isolated slab with 5 metal-atom layers built from bulk ferroelectric Pca21 HfO2 in the (111) orientation, polar axis c, with 1 × (O²⁻ added on the positive face and O²⁻ taken off on the negative face) per 45 Å² cell by r2SCAN+rVV10 (remark: not checked against measurements) -> average bond length of 2-fold coordinated O at the positive polar surface 1.98 Å, average net atomic charge (Bader) of oxygen with 2 cation neighbors at the polarization's positive face -1.26 e, average bond length of 3-fold coordinated O at the positive polar surface 2.17 Å, average net atomic charge (Bader) of oxygen with 3 cation neighbors at the polarization's positive face -1.33 e, average bond length of 4-fold coordinated O at the positive polar surface 2.18 Å, average net atomic charge (Bader) of oxygen with 4 cation neighbors at the polarization's positive face -1.34 e
T-phase (P42/nmc) ZrO2 (112) film with 3 layers of metal ions and vacuum on both sides, Miller indices referred to a 3.6 × 3.6 × 5.2 Å cell, clean surface, symmetry-constrained by r2SCAN+rVV10 (remark: not checked against measurements; keeps its phase only while its symmetry is held) -> mean cation–O bond length for 2-coordinate O at the surface 2.02 Å, mean net Bader charge of surface O coordinated to 2 metal atoms -1.28 e
substrate-free alpha-Al2O3 film (R-3c corundum) with (10-10) orientation and 6 layers of cations, Miller indices referred to a 4.8 × 4.8 × 13.0 Å cell, clean surface by r2SCAN+rVV10 (remark: not checked against measurements) -> mean cation–O bond length for 2-coordinate O at the surface 1.74 Å, mean net Bader charge of surface O coordinated to 2 metal atoms -1.63 e, mean cation–O bond length for 3-coordinate O at the surface 1.86 Å, mean net Bader charge of surface O coordinated to 3 metal atoms -1.65 e, mean cation–O bond length for 4-coordinate O at the surface 1.93 Å, mean net Bader charge of surface O coordinated to 4 metal atoms -1.69 e
isolated slab with 5 metal-atom layers built from bulk ferroelectric Pca21 Hf0.5Zr0.5O2 in the (101) orientation, P ∥ c, alternating Hf/Zr planes, unpassivated by r2SCAN+rVV10 (remark: not checked against measurements; it may have no barrier to the lower form; only metastable) -> average bond length of 2-fold coordinated O at the positive polar surface 2.01 Å, average net atomic charge (Bader) of oxygen with 2 cation neighbors at the polarization's positive face -1.25 e, average bond length of 3-fold coordinated O at the positive polar surface 2.14 Å, average net atomic charge (Bader) of oxygen with 3 cation neighbors at the polarization's positive face -1.32 e
unsupported (001) thin film of brookite-phase TiO2 with 6 cation layers, hkl in the 9.2 × 5.4 × 5.1 Å cell setting, 7 H2O/50 Å² adsorbed on each face by r2SCAN+rVV10 (remark: not checked against measurements) -> mean cation–O bond length for 2-coordinate O at the surface 1.84 Å, mean net Bader charge of surface O coordinated to 2 metal atoms -1.10 e, mean cation–O bond length for 3-coordinate O at the surface 1.96 Å, mean net Bader charge of surface O coordinated to 3 metal atoms -1.19 e, mean OH–cation bond distance for surface OH with 1 cation neighbour 1.93 Å, mean Bader charge of surface μ_1-OH -0.63 e